gallium diffusion along the Σ5 (210)[001] symmetric tilt grain boundary in fcc aluminum | RPBE (remark: the same calculation in r2SCAN missed its lab check) | Em of the Ga–vacancy complex on Al sites, ∥ [001]: 0.34 eV | Em of the Ga–vacancy complex on Al sites, ∥ [1-20]: 0.40 eV | Em^[001] (Ga interstitial/interstitialcy): 0.35 eV
one Pd atom on free-standing graphene with a 21.8° tilt boundary of pentagons and heptagons | RPBE on r²SCAN+rVV10 geometries (remark: not checked against measurements; assumes that the spin changes freely) | permeation barrier across the sheet, referenced to the landing site: 6.21 eV
MoF6(ads) → MoF5(ads) + F(ads) on Mo(110) at a NH precoverage of 5.3 nm⁻², 1.12 nm² cell | harmonic transition-state theory on RPBE//rev-vdW-DF2 (remark: the layer rearranges into a higher form than its reference, and a lower one may exist; DFT didn't follow the whole path; the saddle is mainly another motion than the bond's breaking; may be too fast, as any rise to the separated fragments isn't counted) | decadic logarithm of the forward rate coefficient in s⁻¹ at 200 °C: 10.6 | decadic logarithm of the forward rate coefficient in s⁻¹ at 300 °C: 10.8 | decadic logarithm of the forward rate coefficient in s⁻¹ at 400 °C: 11.0
gas-phase conversion of WCl5 to W(NH2NH)Cl4 via protonolysis by N2H4 with release of HCl | ωB97X-D3(BJ) | reaction entropy ΔSr (298 K, 1 bar): -16.0 J/(mol K) | ΔZPE of reaction: -9.1 kJ mol⁻¹
CH2C(CH2)N adsorbed on Cu(111) | RPBE//rev-vdW-DF2 (remark: the same calculation in rev-vdW-DF2 missed its lab check) | energy of formation from CH4(g), NH3(g) and H2(g): 6.19 eV
BCl3 on clean NiSi(010) (Pnma setting, b the shortest axis), coverage 0.89 per nm², intact | r²SCAN+rVV10 (remark: the thin slab distorts; the surface is metastable, as it has a lower form; at best metastable, as a reacted form is lower in r2SCAN+rVV10) | total Bader charge summed over the adsorbate atoms, net of nuclear charge: -1.18 e | change in surface work function due to the adsorbate: 0.26 eV
diamond (carbon), Ag_C | DD-RSH-CAM | full width at half maximum of the emission band at room temperature for hole capture at charge -1: 0.29 eV
interstitial O at the asymmetric 61.9° grain boundary (1 -5 5)/(-7 -1 1) (Σ17) in fluorite CoSi2, site ranked 3 of 77 from the most stable by a learned potential, 0.99 solute atoms per nm² | PBEsol + Landauer transport (remark: the same calculation in r2SCAN missed its lab check on pure metals' clean boundaries; may depend on the cell's size; may not be converged) | added area-specific resistance vs. the undoped boundary: -0.32 fΩ m² | Sharvin-corrected specific resistance: 2.53 fΩ m² | mean reflection coefficient for electrons arriving from the (1 -5 5) grain: 67.2 % | mean reflection coefficient for electrons arriving from the (-7 -1 1) grain: 66.9 % | Landauer–Büttiker conductance per unit area: 0.2647 ×10¹⁵ S/m²
SiBrI* → SiBr* + I* on the Si-terminated tetragonal MoSi2(112) surface | rev-vdW-DF2 (remark: not checked against measurements; the surface itself rearranges) | reaction energy with each species adsorbed separately: -0.29 eV
F atom elimination from GaF2I upon gas-phase electron capture to leave the GaFI⁻ anion | B2GP-PLYP-D3(BJ)//ωB97X-D3(BJ) (remark: not checked against measurements) | thermodynamic threshold energy at 0 K: 2.07 eV
polar Pca2₁ HfO2 containing Lu on 12.5% of cation sites together with compensating O-site vacancies on 3.12% of O sites, stress-free, one quasi-random Hf28Lu4O62 cell, uniform polarization reversal through the tetragonal structure | DFT-PBEsol (remark: the same calculation in r2SCAN+rVV10 missed its lab check; the tetragonal structure is distorted; real films switch at far lower fields) | intrinsic coercive field from the maximum slope of the switching path, forward: 13.2 MV/cm | backward-switching intrinsic Ec, from the steepest gradient of the energy–polarization path: 7.5 MV/cm
a-SiO2 (4.1 OH/nm²), reaction WF6 → WF5* + F* at a full inhibitor layer of acetic acid (bound by AcOH + OH* → C2H3O2* + H2O; 3.4 per nm²), 1.45 nm² cell | rev-vdW-DF2//r²SCAN+rVV10 (remark: not checked against measurements; one patch of a glass that a learned potential made; other bonds change too; the slab has a lower form) | energy of the adsorbed products relative to the separated reactants: -0.04 eV